Task: estimate the rev-vdW-DF2 result for CH$_2$* on Mo(111).
Answer: minimum adsorbate–surface C–Mo distance 2.16 Å and intra-adsorbate C–H bond length 1.11 Å